When BaSr5Te6 (space group #12) is calculated with r2SCAN+rVV10 shifted to the HSE06 gap, the calculated onset–gap separation (E_onset − E_gap) is 0.65 eV, the direct absorption edge (α = 10 μm⁻¹) is 3.24 eV, the direct contribution to the absorption coefficient at 589 nm is 0.00 per μm and the limiting efficiency of a 0.5-micrometre-thick solar cell based on the direct absorption spectrum is 3.1 %.

We ran r2SCAN+rVV10 on Ba6Pt2Au (space group P-31m) and found that its C_abs/V of a small sphere in water (400–700 nm) is 43 μm²/μm³ and its C_abs/V of a small sphere in water (700–1350 nm) is 9.0 μm²/μm³.

We ran r2SCAN on CaSbS3 (space group Pnma) and found that its CIE 1976 lightness is 63, its CIELAB a* is 7, its b* coordinate in CIELAB colour space is 1 and its chroma (C*_ab) is 7.

We ran r2SCAN+rVV10 on AgHg2PaI6 (space group P-3m1) and found that its Bader partial charge averaged over Ag sites is 0.34 e, its Bader partial charge averaged over Hg sites is -0.01 e, its Bader partial charge averaged over Pa sites is 2.11 e and its Bader partial charge averaged over I sites is -0.41 e.

When CaLa2RhO6 (space group #14) is calculated with r2SCAN, the volume is 13.7 Å^3/atom.

When TaMn4Ga (space group #216) is calculated with r2SCAN, the incompressibility is 133 GPa.

We ran r2SCAN+U on K2NiZr2F12·6H2O (space group #14) and found that its θ_CW is -0.34 K.

When Cs2PbGeO4 (space group #59) is calculated with r2SCAN, the electron density-of-states effective mass is 2.8 m_e, the effective conduction band density of states (300 K) is 1.2e+20 cm^-3, the energy separation between the two lowest conduction bands is 0.00 eV, the effective mass of holes is 1.2 m_e, the valence-band density-of-states effective mass is 8.6 m_e and the effective DOS N_v (T = 300 K) is 6.3e+20 cm^-3.